Computed values

We ran PBEsol on Ag3 La4 Sn1 (I4/mmm) (remark: without LO-TO splitting) and found that its maximum zone-center phonon frequency (no LO-TO splitting) is 133 cm⁻¹.
When CuPb2 (Fm-3m) is calculated with PET-OMat-S (machine-learned potential), the longitudinal sound speed in the polycrystalline material is 2.344 km s⁻¹, the transverse sound velocity v_t of the polycrystalline aggregate is 1.061 km s⁻¹ and the Debye temperature from elastic constants is 120.3 K.
We ran MACE-MPA-0 (machine-learned potential) on Al3 Ga1 In1 Pt1 (I212121) and found that its volume per atom is 19.4 Å3/atom.
We ran r2SCAN on neutral antisite Se on the Ag sublattice (SeAg) in Ag1 Sb1 Se3 (C2/m) (calculated in a cell of 30 atoms) and found that its mean radial displacement of the defect's first coordination shell (positive outward) is 0.052 Å and its max. displacement of host atoms is 0.364 Å.
We ran r2SCAN on a neutral B interstitial in NaBa2Ta3O9 (P-3m1) (30-atom cell) and found that its max. displacement of host atoms is 1.296 Å.
We ran SevenNet-0 (machine-learned potential) on Al1 As2 Ga2 In1 P2 (Fmm2) and found that its bulk modulus is 67 GPa.
We ran PBEsol+DMFT on a vanadium substitutional on Al (6-fold site) in delta-Pd2Al3 (P-3m1) (1 out of 18) and found that its highest long-lived on-site d-electron moment in the paramagnetic (PM) phase is 2.357 Bohr magnetons and its largest unscreened (instantaneous) d-shell local moment is 2.727 Bohr magnetons.
We ran PBEsol+D3(BJ) on a neutral Sb vacancy (5-fold site) in CaSb3 (C2/m) (32-atom cell) and found that its electronic DOS in a window of about ±0.4 eV centered on the Fermi energy is 0.271 states/eV per atom.
We ran HISS on Co2 Fe6 Mn6 Ni1 (Cm) and found that its calculated energy band gap is 0.00 eV.
We ran HSE12 on a Sr substitutional on Ca (SrCa) in a sheet of calcium hydride iodide (CaHI) (25% Sr substitution) and found that its ionization potential is 7.39 eV.
When Ni1 Sc3 Zn2 (P4/mmm) is calculated with PBEsol, the electronic DOS in a window of about ±0.2 eV centered on the Fermi energy is 0.776 states/eV per atom, the VRH shear modulus G is 43.09 GPa, the Young's modulus (Voigt–Reuss–Hill average) is 112.0 GPa, the single-crystal elastic constant C11 is 132.2 GPa, the single-crystal elastic constant C12 is 78.21 GPa and the single-crystal elastic constant C13 is 75.06 GPa.
When the (100) surface of LaIr2In2 (I4/mmm) (4.3 Å film) is calculated with r2SCAN, the E_surf is 1.06 J m-2.
When a nanosheet of Ge6 Se8 Sn1 (R-3) (1 monolayer) is calculated with r2SCAN, the average electron effective mass is 0.38 m0.
When a nanosheet of Mo2 S3 Se1 is calculated with SCAN (remark: doubtful), the EA is 4.50 eV.
We ran vdW-DF-cx on As substituting for Cu in chalcopyrite CuGaTe2 (I-42d) (1 in 8) (remark: doubtful: it includes the strain energy of another functional's geometry) and found that its energy of substitution is 1.58 eV.
We ran LDA on an In substitutional on Cd (InCd) (next to 4 Te) in Cd2 S2 Te3 Zn3 (Cm) (1 out of 6) (remark: doubtful) and found that its net spin magnetization integrated over the cell is 0.331 Bohr magnetons and its maximum atom-resolved spin moment is 0.046 Bohr magnetons.
When a neutral O interstitial in Au5Cu7 (C2/m) (36-atom cell, Au-rich) is calculated with SevenNet-l3i5 (machine-learned potential), the defect formation energy is -0.22 eV.
In experiments on Bi2O3 (P21/c), the formation enthalpy is -577 kJ/mol, or -1.196 eV/atom (298 K). We ran MACE-MPA-0 (machine-learned potential) on bismuth oxide (Bi2O3) (P31c) and found that its formation energy from the elements is -1.35 eV/atom.
We ran LDA on Al1 Br4 Ni3 Te4 (P1) and found that its electronic DOS in a window of about ±0.4 eV centered on the Fermi energy is 0.668 states/eV per atom.
We ran PBEsol+DMFT on a Ge substitutional on Ga (GeGa) (site 1 of 2) in Ga4 Mn5 Zn1 (P4/mmm) (25% Ge substitution) and found that its highest long-lived on-site d-electron moment in the paramagnetic (PM) phase is 2.643 Bohr magnetons and its largest unscreened (instantaneous) d-shell local moment is 3.010 Bohr magnetons.
We ran HSE06 on Ge1 Pd4(100) (Cmmm) (thickness t = 4.0 Å) and found that its calculated energy band gap is 0.00 eV.
When Al2 O5 S1 Si2 (Cm) is calculated with r2SCAN, the bulk modulus is 143 GPa.
We ran PET-MAD-S 1.6 (machine-learned potential) on Zr substituting for Hf (12-fold site) in Hf6VAs2 (P31m) (1 in 18) and found that its energy of substitution is -0.02 eV.
When Ba2 Br2 C1 N2(010) (C2/m) (thickness t = 4.6 Å) is calculated with HSEsol, the ionization potential is 5.79 eV.